Crystal & Symmetry & Case & Theory & Remark & Result \\
\hline
CuTlSe2 & I-42d & (110) face, 6.2 Å film & PBE+D3(BJ) & doubtful: it includes the strain energy of another functional's geometry & surface energy γ 0.5 J m⁻² \\
InGaN2 & - & (11-20) slab, about 8 Å thick (on the ordered crystal's own axes), with Y for the outermost In & HSE06@PBE & - & ionization potential (IP) 4.4 eV \\
In2ClBr & Amm2 & free-standing 2D crystal, 2 layers & GLLB-SC & - & calculated E_g (direct) 2.523 eV \\
GaAlAs2 & Pmn2_1 & (100) face, 10.1 Å film & HSE06@PBE & - & ionization potential (IP) 5.5 eV \\